First-principles data

tetragonal Hf3SiO8 (I-42m) by HSE06 -> calculated smallest valence-to-conduction band separation at the same k-point 6.56 eV, mass density 9.07 g/cm³, energy relative to competing phases 65 meV per atom
orthorhombic Hg4TeS3 (Pmn2_1) by r2SCANh -> calculated smallest valence-to-conduction band separation at the same k-point 0.23 eV, mass density 7.63 g/cm³, energy relative to competing phases 36 meV per atom
Cu2MgIn2S5 (C2221) by HSE06 -> calculated smallest valence-to-conduction band separation at the same k-point 1.66 eV, bandgap calculated with spin–orbit coupling (SOC) 1.64 eV, mass density 4.13 g/cm³, energy relative to competing phases 8 meV per atom
rhombohedral Mg2SeS (R-3m) by HSE06 -> calculated smallest valence-to-conduction band separation at the same k-point 3.71 eV
monoclinic Cu2ZnGeTeS3 (Cm) by HSE06 -> calculated smallest valence-to-conduction band separation at the same k-point 1.13 eV
orthorhombic SnSe2 (tin selenide) (Fdd2) by HSE06 -> calculated smallest valence-to-conduction band separation at the same k-point 2.43 eV; vs experiment: SnSe2 (CdI2 type, P-3m1): smallest direct gap 1.62 eV (single crystal, 300 K, forbidden direct transitions, optical absorption edge)
TiO(SO4) (Pnma) by HSEsol -> calculated smallest valence-to-conduction band separation at the same k-point 3.78 eV, mass density 2.83 g/cm³, energy relative to competing phases -38 meV per atom; vs experiment: TiO(SO4) (orthorhombic, Pmn21): density 2.96 g/cm³
tetragonal AgCuZnGeTe4 (I-4) by HSE06 -> calculated smallest valence-to-conduction band separation at the same k-point 0.37 eV, bandgap calculated with spin–orbit coupling (SOC) 0.13 eV
trigonal Na2Al2O(BO3)2 (P-31c) by HSE06 -> calculated smallest valence-to-conduction band separation at the same k-point 6.10 eV, mass density 2.49 g/cm³, energy relative to competing phases 8 meV per atom; vs experiment: density 2.532 g/cm³ (trigonal, powder, calculated from X-ray cell, X-ray Rietveld refinement)
orthorhombic Cs3Na2I5 (cesium sodium iodide) (Immm) by HSE06 -> calculated smallest valence-to-conduction band separation at the same k-point 4.74 eV
triclinic K2Mo2O7 (potassium molybdenum oxide) (P-1) by HSE06 -> calculated smallest valence-to-conduction band separation at the same k-point 4.87 eV, bandgap calculated with spin–orbit coupling (SOC) 4.86 eV
triclinic Sr6Nb2O11 (strontium niobium oxide) (P1) by HSE06 -> calculated smallest valence-to-conduction band separation at the same k-point 5.12 eV